First-principles data

## A15 Mo3Si [Pm-3n]
r2SCAN+SOC results
heat of formation: -0.3 eV atom⁻¹
expt.: formation enthalpy -116.3 kJ/mol (cubic, 298 K)

## LuScSe4 [P4mm], superlattice, 1/1 stacking
MS0 results
remark: doubtful: it includes the strain energy of another functional's geometry
heat of formation: -1.4 eV atom⁻¹

## ZnSiO3 [R3c]
PBEsol+D3 results
remark: doubtful: it includes the strain energy of another functional's geometry
heat of formation: -2.2 eV atom⁻¹
expt.: ZnSiO3 (phase not stated): formation enthalpy -1262 kJ/mol

## NbCo2 [Fd-3m]
MS1 results
remark: doubtful: it includes the strain energy of another functional's geometry
heat of formation: -0.1 eV atom⁻¹
expt.: formation enthalpy -13.7 kcal/mol (298 K)

## ordered HfZr0.5Ti0.5CSi [Pm], superlattice, 1/1 stacking
mBEEF results
remark: doubtful: it includes the strain energy of another functional's geometry
heat of formation: -0.8 eV atom⁻¹

## post-perovskite magnesium metagermanate
r2SCAN results
heat of formation: -2.3 eV atom⁻¹
expt.: MgGeO3 (phase not stated): formation enthalpy -1208.3 kJ/mol (298 K)

## GdErB3C2 [Pmmm], superlattice, 2/2 stacking
PBEsol results
heat of formation: -0.5 eV atom⁻¹

## Hf2Zr2RuRh3 [Cm], superlattice, 2/2 stacking
PBEsol results
heat of formation: -0.8 eV atom⁻¹

## CeAuSi [P63mc]
PBEsol results
heat of formation: -0.7 eV atom⁻¹

## ordered GaTe0.5Se0.5, isolated sheet
PBEsol+D3(BJ) results
heat of formation: -0.3 eV atom⁻¹

## tetragonal silver gallium disulfide
SCAN results
remark: doubtful: it includes the strain energy of another functional's geometry
heat of formation: -0.6 eV atom⁻¹
expt.: formation enthalpy -302.8 kJ/mol, or -0.7846 eV/atom (298 K, EMF)

## VZnAlGa [Pmm2], superlattice, 4/4 stacking
PET-OMAD-S (machine-learned potential) results
heat of formation: -0.2 eV atom⁻¹

## ScCuSi [P63/mmc]
WC results
remark: doubtful: it includes the strain energy of another functional's geometry
heat of formation: -0.7 eV atom⁻¹

## SrAgBi [P63mc]
PBEsol results
heat of formation: -0.6 eV atom⁻¹

## TiCl2I2 [Cmmm]
r2SCAN results
remark: doubtful: it includes the strain energy of another functional's geometry
heat of formation: -1.4 eV atom⁻¹

## PNCl2 (phosphorus nitride dichloride) [Cmc21]
rev-vdW-DF2 results
heat of formation: -0.7 eV atom⁻¹
expt.: P3N3Cl6 (Pnma): formation enthalpy -194.1 kcal/mol (298 K)

## Nb2Ti2MoWCo2 [Pma2], 2 + 2 superlattice
LDA results
remark: doubtful: it includes the strain energy of another functional's geometry
heat of formation: -0.1 eV atom⁻¹

## ordered ScTa0.5Nb0.5N2 [R3m], superlattice, 1/1 stacking
HSE06 results
heat of formation: -1.7 eV atom⁻¹

## TiNbMoRu4Ag [P4/mmm], 1 + 1 superlattice
PBEsol results
heat of formation: -0.1 eV atom⁻¹

## MoWPt4Pd4 [P2/m], 1 + 1 superlattice
MACE-MPA-0 (machine-learned potential) results
heat of formation: -0.2 eV atom⁻¹

## VCo2Si3 [R3m]
r2SCAN results
heat of formation: -0.4 eV atom⁻¹

## MnV2Mo [Immm]
PET-OMat-S (machine-learned potential) results
heat of formation: -0.1 eV atom⁻¹

## CaCdGa3 [I-4m2]
rev-vdW-DF2 results
remark: doubtful: it includes the strain energy of another functional's geometry
heat of formation: -0.3 eV atom⁻¹

## MnNiAl2 [P4/mmm]
LDA results
heat of formation: -0.4 eV atom⁻¹